DFT results

Sc3InY2N6 (scandium indium yttrium nitride) [P3m1, trigonal] was studied in GW (G0W0@HSE06), where its computed band gap equals 1.43 eV. W2MoS6 (tungsten molybdenum sulfide) [Cm, monoclinic] was studied in r2SCAN+D3(BJ), where its computed band gap equals 1.08 eV. Within optB86b-vdW, Mg3Cd2ZnSe6 [P3m1] is found to have a computed band gap of 1.06 eV. Within DD-r2SCANH, RbLiHgSe2 (rubidium lithium mercury selenide) [I-4m2, tetragonal] is found to have a computed band gap of 1.87 eV.